{"formula": "La₃Au₈In₃ intermetallic", "sg": "C2/m, #12", "case": "neutral gold vacancy (6-fold site), 28-atom host supercell, chemical potentials taken from the elemental phases", "xc": "HSE06 hybrid DFT", "remark": "doubtful: it includes the strain energy of another functional's geometry", "defect formation energy [eV]": 1.0}
{"formula": "lithium gold nitride (Li₇AuN₂)", "sg": "Cmmm, #65", "case": "substitutional carbon on the nitrogen site, 1/12 substitution", "xc": "HSE06 hybrid DFT", "computed maximum gap around the Fermi energy [eV]": 0.266, "computed E_gap (HOMO-LUMO) [eV]": 0.266, "net spin magnetization integrated over the cell [μB]": 1, "largest atomic spin magnetic moment [μB]": 0.559}
{"formula": "Zr4AlC3", "sg": "P63/mmc", "case": "neutral Zr interstitial, 48-atom cell, from the pure elements", "xc": "r2SCAN meta-GGA", "remark": "doubtful", "defect formation energy [eV]": 0.3}
{"formula": "Zr₂PdNi₂ intermetallic", "case": "film, in (100) orientation,, around 10 Å in thickness, indices relative to the ordered structure's axes, outermost Ni exchanged for Au", "xc": "DFT (PBEsol)", "workfunction [eV]": 3.9}
{"formula": "Cu₄Sn intermetallic", "sg": "P4/nbm, #125", "xc": "WC", "mean density of states in a window of roughly ±0.4 eV centred on EF [states/eV per atom]": 0.309}
{"formula": "Pt₃In₂ intermetallic", "sg": "P6₃/mmc, #194", "case": "substitutional sodium on the indium site (site 2 of 3), 1/16 substitution", "xc": "r2SCAN+SOC", "mean density of states in a window of roughly ±0.4 eV centred on EF [states/eV per atom]": 0.338}
{"formula": "B2 IrAl", "xc": "r2SCAN-L", "remark": "doubtful", "mean density of states in a window of roughly ±0.4 eV centred on EF [states/eV per atom]": 0.320}
{"formula": "UIr₂ intermetallic", "sg": "Fd-3m, #227", "case": "substitutional zirconium on the uranium site, 1/8 substitution", "xc": "HISS", "mean density of states in a window of roughly ±0.4 eV centred on EF [states/eV per atom]": 0.690, "spin polarization around the Fermi energy [%]": 17.97, "largest atomic spin magnetic moment [μB]": 2.349}
{"formula": "Li₂Si₃GeAs₆", "sg": "P1, #1", "xc": "PET-MAD-S 1.6 (machine-learned potential)", "K0 [GPa]": 50}
{"formula": "NiAs-type AlP", "sg": "P6₃/mmc, #194", "case": "substitutional magnesium on the aluminum site, 1/18 substitution", "xc": "r2SCAN meta-GGA", "mean density of states in a window of roughly ±0.4 eV centred on EF [states/eV per atom]": 0.220}
{"formula": "Fr₅Br₂I₃(110)", "sg": "C2/m, #12", "case": "slab thickness = 5.1 Å", "xc": "HSE12", "valence band maximum below the vacuum level [eV]": 6.2}
{"formula": "CoSe", "sg": "R-3m", "case": "sheet, 1 layer", "xc": "DFT-LDA", "energy of cleavage [J m-2]": 0.2}
{"formula": "LiTiP2O7", "sg": "P21", "case": "As substituting for P (site 2 of 2), 1 in 8", "xc": "r2SCAN meta-GGA", "substitutional energy [eV]": 3.5}
{"formula": "InAl3P3Sb", "sg": "R3m", "xc": "HSE06 hybrid DFT", "volume [A^3/atom]": 24}
{"formula": "Ru2CoNi2Al5", "sg": "P4/mmm", "case": "Mo substituting for Ru, 1 in 8", "xc": "DFT (PBEsol)", "remark": "doubtful: the cell isn't fully relaxed", "mean density of states in a window of roughly ±0.4 eV centred on EF [states/eV per atom]": 0.490, "spin polarization around the Fermi energy [%]": 3.69, "net spin magnetization integrated over the cell [μB]": 1.861, "largest atomic spin magnetic moment [μB]": 0.481}
{"formula": "calcium palladium nickel phosphide (CaPdNiP₂)", "case": "film, in (100) orientation,, ~8 Å thick, outermost Ca replaced by La", "xc": "WC", "workfunction [eV]": 3.4}
{"formula": "CrCo5", "sg": "Cm", "case": "(010) surface, 6.2 Å film", "xc": "vdW-DF2", "remark": "doubtful", "computed Eg [eV]": 0.0}
{"formula": "Mg₂Sc₂Ag₃Zn intermetallic", "sg": "P-4m2, #115", "xc": "DFT (PBEsol)", "K0 [GPa]": 81}
{"formula": "Ca₃Cu₃Ga₆SnSi₂", "sg": "C2, #5", "xc": "r2SCAN meta-GGA", "volume [A^3/atom]": 19}
{"formula": "sodium aluminum silicide (NaAlSi)", "sg": "P4/nmm, #129", "case": "neutral aluminum on the silicon site, 24-atom host supercell, chemical potentials taken from the elemental phases", "xc": "DFT (PBEsol)", "remark": "doubtful", "defect formation energy [eV]": 0.7}
{"formula": "perovskite RbCaH₃", "case": "substitutional yttrium on the calcium site, dopant: Y, 7.14%", "xc": "HLE17", "largest atomic spin magnetic moment [μB]": 0.488}
{"formula": "magnesium zinc oxide (MgZn₇O₈)", "sg": "C2, #5", "xc": "DD-PBE0", "computed maximum gap around the Fermi energy [eV]": 3.262, "computed E_gap (HOMO-LUMO) [eV]": 3.262}
{"formula": "Cu₃AsS₄", "sg": "P-43m, #215", "case": "substitutional antimony on the sulfur site, 1/16 substitution", "xc": "DFT (PBEsol)", "substitutional energy [eV]": 1.3}
{"formula": "TiPtAuCu intermetallic", "sg": "I-4m2, #119", "case": "(100)-oriented surface, slab thickness = 7.8 Å", "xc": "r2SCAN meta-GGA", "nearest-neighbor distance averaged over all atoms [Å]": 2.643, "slab thickness between the outermost nuclei [Å]": 6.177, "shortest interatomic distance d_min [Å]": 2.568}